Calculated properties

formula, symmetry, system, theory, remark, result
the aqueous cleavage of the Ge-O bond of Ge(GeH3)3-OH (a cluster model of germanium) by HF, -, "3 further explicit waters, etchant at 1 mol/L, direct path with no adduct", B3LYP-D4/C-PCM, this method missed its lab check, increase in Gibbs energy at 25 °C across the pair of points setting the barrier in ωB97M-V 74.5 kJ/mol
HfO2:Y (6.25 cat%) in the monoclinic P21/c phase with compensating V_O on 1.56% of sites, -, "polar-phase (001) in-plane lattice, ε_∥ = +3%, this phase in its lowest-energy epitaxial orientation, single quasirandom Hf30Y2O63 supercell", LDA, not checked against measurements, smallest of the three pseudocubic lattice parameters 5.051 angstrom; median of the three pseudocubic lattice parameters 5.142 angstrom; maximum pseudocubic lattice parameter 5.350 angstrom
ZrHfO4, Pc, "V_O–V_Zr, polar orthorhombic phase, Hf and Zr in alternate (001) planes, charge -1, spin 1/2, on the O site with 1 Hf and 2 Zr at a mean 2.11 Å, about C1 symmetry, nucleus: Zr with 8 O at 2.04 to 2.73 Å, 2.73 Å from the atom with the most spin", r2SCAN on HSE06 geometries, this charge is never the stable one; the isotropic part lacks core polarization; in a test radical the isotropic part was over 25% off the all-electron value, ⁹¹Zr anisotropic hyperfine coupling constant b (A∥ = a + 2b) 0.23 MHz
wurtzite GaN, P63mc, "vacancy of Ga next to a vacancy of N, net spin 1 μB at charge -1 and 0 μB at charge -2", r2SCAN + one-dimensional multiphonon theory with HSE06 coupling, "from an extrapolated curve; other routes probably dominate; such values missed their lab check badly, and real capture can be far faster", direct MPE hole capture cross section at 300 K (initial charge -2) 3.2e-19 cm²